Na3Ag2Cl6 in R-3m | r2SCAN+rVV10 | heat of formation: -1.42 eV atom⁻¹
ZrIr2Si2 in I4/mmm | r2SCAN | heat of formation: -1.00 eV atom⁻¹
Bi2Cs2Ga2O7 in P-3m1, No. 164 | r2SCAN | heat of formation: -1.74 eV atom⁻¹
HfRu2Si in Cmcm, No. 63 | r2SCAN | heat of formation: -0.76 eV atom⁻¹
KNaThCl6 in P-31c | r2SCAN+rVV10 | heat of formation: -2.41 eV atom⁻¹
Ca2Ir2Sn in C2/c, No. 15 | r2SCAN | heat of formation: -0.65 eV atom⁻¹
Cu6Ga6Hf in Immm, No. 71 | r2SCAN | heat of formation: -0.23 eV atom⁻¹
NaSCN·2H2O in C2/c, No. 15 | r2SCAN+rVV10 | heat of formation: -0.82 eV atom⁻¹
AlPdRuZn in F-43m, No. 216 | r2SCAN | heat of formation: -0.58 eV atom⁻¹
La3Pt2 in R-3m | r2SCAN+rVV10 | heat of formation: -0.93 eV atom⁻¹
CsPbSe4V in P2_1/m, No. 11 | r2SCAN+rVV10 | heat of formation: -0.93 eV atom⁻¹
Fr2I6KLa in Fm-3m, No. 225 | r2SCAN+rVV10 | heat of formation: -1.71 eV atom⁻¹
Cl6In2K3Tl in C2/m, No. 12 | r2SCAN+rVV10 | heat of formation: -1.64 eV atom⁻¹
Ca2MgZn2 in C2/c, No. 15 | r2SCAN | heat of formation: -0.23 eV atom⁻¹
CrK2S4Sc in P2/m, No. 10 | r2SCAN | heat of formation: -1.62 eV atom⁻¹
CoMg14O16Zn in Pmmm, No. 47 | r2SCAN+U | heat of formation: -2.85 eV atom⁻¹
AgPdSe2 in R-3m, No. 166 | r2SCAN | heat of formation: -0.22 eV atom⁻¹
AgAuInY in F-43m, No. 216 | r2SCAN | heat of formation: -0.60 eV atom⁻¹
CuNa2O8Se2 in P-1, No. 2 | r2SCAN | heat of formation: -1.14 eV atom⁻¹
AuCu6Pt5 in Cmmm, No. 65 | r2SCAN | heat of formation: -0.15 eV atom⁻¹
Ag2IrNa3O6 in C2/m, No. 12 | r2SCAN | heat of formation: -0.98 eV atom⁻¹
Au3GaSc4 in R-3m, No. 166 | r2SCAN | heat of formation: -0.81 eV atom⁻¹
Cl3FeK in C2/m, No. 12 | r2SCAN+U+rVV10 | heat of formation: -1.60 eV atom⁻¹
Na3Pu2S6Ti in C2/m, No. 12 | r2SCAN | heat of formation: -1.79 eV atom⁻¹
K4GdNp3O12 in C2/m | r2SCAN+U | heat of formation: -2.94 eV atom⁻¹
CaLiSn in P-6m2, No. 187 | r2SCAN | heat of formation: -0.64 eV atom⁻¹
MgSc2Y in P4/mmm, No. 123 | r2SCAN | heat of formation: 0.01 eV atom⁻¹
InSb2Zr5 in I4/mcm, No. 140 | r2SCAN | heat of formation: -0.69 eV atom⁻¹
CuPd9Sc2 in P4/mmm, No. 123 | r2SCAN | heat of formation: -0.59 eV atom⁻¹
F6NaRbTc in P-31c, No. 163 | r2SCAN | heat of formation: -2.81 eV atom⁻¹
C13H18O3 in P21 | r2SCAN+rVV10 | heat of formation: -0.23 eV atom⁻¹
Zr5Pb3Sb in P63/mcm | r2SCAN | heat of formation: -0.50 eV atom⁻¹